{"formula": "polar o-phase (Pca21) HfO2 (010) film with 6 layers of metal ions and vacuum on both sides", "case": "polar axis: c, adsorbate: O as peroxide, atoms added per face per cell: 2, cell area: 26 Å²", "xc": "r2SCAN+rVV10", "remark": "not checked against measurements; the k-mesh can miss a band edge", "ionisation energy (face with the higher vacuum level) [eV]": 8.03, "ionisation energy (face with the lower vacuum level) [eV]": 6.74, "electron affinity (face with the higher vacuum level) [eV]": 5.01, "electron affinity (face with the lower vacuum level) [eV]": 3.72, "calculated band gap (counting any surface states) [eV]": 3.02}